Computed values

| crystal | space group | system | method | remark | result | expt. |
|---|---|---|---|---|---|---|
| Bi5SbSe2Te7 | P1 | v_Bi^0 defect (site 2 of 5), relative to the pure elements, supercell of 30 atoms | HSE06+D3(BJ) | doubtful: it includes the strain energy of another functional's geometry | formation energy E_f 2.94 eV | - |
| UPTe | I4/mmm | (100) facet, 4.0-Å-thick slab | GGA-PBEsol | - | mean density of states in a window of roughly ±0.2 eV centred on E_F 2.366 states/eV per atom; spin polarization P close to the Fermi level 94.50 %; highest spin magnetic moment among all atomic sites 1.987 μ_B | - |
| InTlF3 | I4/mmm | (100) facet, 4.3-Å-thick slab | HSE | - | mean NN distance 2.178 Å; film thickness (nucleus to nucleus) 4.613 Å; min. internuclear distance 2.025 Å | - |
| CsBiO2 | C2/c | - | r2SCAN+rVV10 | - | theoretical widest DOS gap near the Fermi level E_F 2.664 eV; theoretical electronic gap between occupied and empty levels 2.664 eV | - |
| In2SeS | P2/m | (100) surface, 18.5 Å film | optPBE-vdW | - | workfunction 5.35 eV | - |
| Ga2Al3As4Sb | Imm2 | neutral F interstitial, 30-atom cell, from the pure elements | LDA | doubtful: it includes the strain energy of another functional's geometry | formation energy E_f -3.31 eV | - |
| Ti3ZrHf2N6 | Cm | - | optPBE-vdW | doubtful: it includes the strain energy of another functional's geometry | ΔH_f -1.85 eV/atom | - |
| SnAgScS3 | Cmcm | (010) facet, 6.8-Å-thick slab | r²SCAN | - | IP 5.46 eV | - |
| AmOCl | P4/nmm | (101) facet, 10.2-Å-thick slab | HSE | - | highest spin magnetic moment among all atomic sites 5.343 μ_B | - |
| Zr2Hf6C4N | C2/m | - | HISS | - | mixing enthalpy with respect to R-3m Hf8C4N and R-3m Zr8C4N -1.739 meV atom⁻¹ | - |
| Zn2PdMg4 | R-3m | - | GGA-PBEsol | - | bulk modulus B_0 56 GPa | - |
| AuRh2Hf2 | P4/mbm | (100) facet, 11.0-Å-thick slab | r²SCAN | doubtful | mean density of states in a window of roughly ±0.2 eV centred on E_F 0.494 states/eV per atom | - |
| GdAu2In | Fm-3m | (110) surface, 7.3 Å film | HSE | - | workfunction 3.67 eV | - |
| Na7Ag5Sb4O16 | P2 | - | HISS | - | hole eff. mass (directional harmonic avg.) 1.660 m_0 | - |
| Pd2W3V | P4mm | - | PET-OMat-S (machine-learned potential) | - | bulk modulus B_0 227 GPa | - |
| TiLa3Sb5 | P63/mcm | Zr_Ti defect, 1 of 4 replaced | GGA-PBEsol | - | mean density of states in a window of roughly ±0.4 eV centred on E_F 0.369 states/eV per atom | - |
| MgZrPd | P31m | neutral Pd-on-Mg antisite, 27-atom cell | r²SCAN | - | mean density of states in a window of roughly ±0.4 eV centred on E_F 0.775 states/eV per atom | - |
| VHfGe | P4/nmm | (100) facet, 7.3-Å-thick slab | HSE | - | theoretical bandgap 0.00 eV | - |
| In4GaAs2Sb3 | Imm2 | (100) surface, 4.4 Å film | HSE | - | theoretical bandgap 1.51 eV | - |
| CdSbI | P21/m | - | SevenNet-l3i5+D3(BJ) (machine-learned potential) | doubtful: it relaxed to a cell whose proportions differ from the given one's by over 8% | lowest Γ-point phonon frequency excluding acoustic modes (imaginary reported as negative) 25.75 cm⁻¹ | - |
| IrMnTaTi | - | (110)-oriented slab, ~9 Å thick, outermost Ir replaced by Co | r²SCAN | doubtful | workfunction 4.28 eV | - |
| LiNbO3-type MgTiO3 | R3c | - | DD-RSH-CAM | - | theoretical widest DOS gap near the Fermi level E_F 6.652 eV; theoretical electronic gap between occupied and empty levels 6.652 eV | MgTiO3 (R-3): band gap = 3.7 eV (298 K) |
| Ag5ZrMg4 | P4/mmm | - | mBEEF | - | mean density of states in a window of roughly ±0.2 eV centred on E_F 0.447 states/eV per atom | - |
| FeRu3Sc4 | I4/mmm | (100) facet, 6.7-Å-thick slab | PBEsol+DMFT | - | maximum dynamically screened moment of a d shell in the paramagnetic state 2.582 μ_B; maximum instantaneous local moment of a d shell 2.733 μ_B | - |